When the (010) face of NbTi3CN3 (space group Cm) (film 6.0 angstroms in thickness) is calculated with WC, the density of states within about 0.2 eV of the Fermi level is 0.441 states/eV per atom.

We ran PBE on ordered Zr0.5Ti0.5Si (space group Pmn21) and found that its density of states within about 0.2 eV of the Fermi level is 0.291 states/eV per atom.

We ran LDA on MnFe (space group P4/mmm) (remark: doubtful) and found that its density of states within about 0.2 eV of the Fermi level is 1.534 states/eV per atom and its mean Fermi velocity is 3.237 10⁵ m/s.

We ran LDA on a slab model of the (001) surface of Mo (~11 Å thick, outermost Mo replaced by Ti) and found that its density of states within about 0.2 eV of the Fermi level is 0.974 states/eV per atom.

When the (001) face of face-centered cubic Al (film 8.0 angstroms in thickness) is calculated with WC (remark: doubtful), the density of states within about 0.2 eV of the Fermi level is 0.476 states/eV per atom.

We ran PBE on a slab model of the (11-20) surface of WZrC2 (~9 Å thick, indexed on the ordered crystal's axes, outermost W replaced by Mo) and found that its density of states within about 0.2 eV of the Fermi level is 0.584 states/eV per atom.

When a slab model of the (11-20) surface of Al2SrSi2 (~8 Å thick, indexed on the ordered crystal's axes, outermost Sr replaced by Y) is calculated with PBE (remark: doubtful), the density of states within about 0.2 eV of the Fermi level is 0.471 states/eV per atom.

We ran revPBE+D3(BJ) on the (111) face of Pb3Na (space group Pm-3m) (film 14.0 angstroms in thickness) and found that its density of states within about 0.2 eV of the Fermi level is 0.391 states/eV per atom.

When NbTiO4 (space group Cmmm) is calculated with PBE, the density of states within about 0.2 eV of the Fermi level is 0.599 states/eV per atom.

We ran PBEsol on a slab model of the (110) surface of Li (~11 Å thick, outermost Li replaced by Sc) and found that its density of states within about 0.2 eV of the Fermi level is 1.207 states/eV per atom.

When the (100) face of MnCoKAs2 (space group I-4m2) (film 5.7 angstroms in thickness) is calculated with PBEsol, the density of states within about 0.2 eV of the Fermi level is 0.504 states/eV per atom and the largest spin moment on one atom is 2.965 μB.

When the (111) face of Li3As (space group Pm-3m) (film 6.8 angstroms in thickness) is calculated with PBE, the density of states within about 0.2 eV of the Fermi level is 0.392 states/eV per atom.

When RuIrSi4 (space group R-3m) is calculated with PBEsol, the density of states within about 0.2 eV of the Fermi level is 0.404 states/eV per atom.

We ran PBE+D3(BJ) on a sheet of TaWS4 (space group C2/m) (1 layer) and found that its density of states within about 0.2 eV of the Fermi level is 0.442 states/eV per atom.

When the (11-20) face of δ-WN (film 5.7 angstroms in thickness) is calculated with vdW-DF-C09, the density of states within about 0.2 eV of the Fermi level is 0.338 states/eV per atom.

We ran AM05 on TaN (space group P-62m) and found that its density of states within about 0.2 eV of the Fermi level is 0.100 states/eV per atom.

We ran PBEsol on the (11-20) face of GaTa2C MAX phase (space group P63/mmc) (film 6.2 angstroms in thickness) and found that its density of states within about 0.2 eV of the Fermi level is 0.569 states/eV per atom.

We ran PBEsol on MoHfP (space group P-62m) (remark: doubtful) and found that its density of states within about 0.2 eV of the Fermi level is 0.355 states/eV per atom.

We ran WC on WGeSi (space group C2/m) and found that its density of states within about 0.2 eV of the Fermi level is 0.189 states/eV per atom.

When the (111) face of AuCo3 (space group Pm-3m) (film 4.2 angstroms in thickness) is calculated with PBEsol (remark: doubtful), the density of states within about 0.2 eV of the Fermi level is 0.673 states/eV per atom and the spin polarisation near the Fermi level is -42.19 %.

We ran PBEsol on a slab model of the (0001) surface of In3Ag2 (slab thickness of about 12 Å) (remark: doubtful) and found that its density of states within about 0.2 eV of the Fermi level is 0.511 states/eV per atom.

We ran PBE on the (010) face of NiCoGeSi (space group P21/m) (film 8.1 angstroms in thickness) and found that its density of states within about 0.2 eV of the Fermi level is 0.578 states/eV per atom.

When the (100) face of MnCaSi (space group P4/nmm) (film 7.8 angstroms in thickness) is calculated with PBEsol, the density of states within about 0.2 eV of the Fermi level is 0.592 states/eV per atom, the spin polarisation near the Fermi level is 6.34 % and the largest spin moment on one atom is 2.424 μB.

When the (10-11) face of Pd2Pt3 (space group R-3m) (film 9.5 angstroms in thickness) is calculated with PBEsol (remark: doubtful: the average over energy may be far from the value at the Fermi level itself, and can even change the other way), the density of states within about 0.2 eV of the Fermi level is 1.886 states/eV per atom.

We ran LDA on the (10-10) face of AlZr2N MAX phase (film 14.0 angstroms in thickness) and found that its density of states within about 0.2 eV of the Fermi level is 0.611 states/eV per atom.

When the (010) face of NiPdGe (space group Amm2) (film 22.2 angstroms in thickness) is calculated with PBE, the density of states within about 0.2 eV of the Fermi level is 0.336 states/eV per atom.

When the (100) face of Cu2SrSb2 (space group P4/nmm) (film 6.8 angstroms in thickness) is calculated with r2SCAN, the density of states within about 0.2 eV of the Fermi level is 0.406 states/eV per atom.

We ran PBE on the (11-20) face of ZnCuS2 (space group P3m1) (film 5.6 angstroms in thickness) and found that its density of states within about 0.2 eV of the Fermi level is 0.527 states/eV per atom.

When the (101) face of CuAu-type InMg (film 13.1 angstroms in thickness) is calculated with PBE, the density of states within about 0.2 eV of the Fermi level is 0.471 states/eV per atom.

We ran LDA on the (110) face of MoB4 (space group Immm) (film 10.2 angstroms in thickness) and found that its density of states within about 0.2 eV of the Fermi level is 0.247 states/eV per atom.

When the (100) surface of Co2HfSi2 (space group I4/mmm) (3.7 Å film) is calculated with PBEsol, the density of states within about 0.2 eV of the Fermi level is 0.881 states/eV per atom.

We ran optB86b-vdW on a two-dimensional (2D) nanosheet of ZrSeTe (space group P3m1) (number of layers: 2) and found that its density of states within about 0.2 eV of the Fermi level is 0.256 states/eV per atom.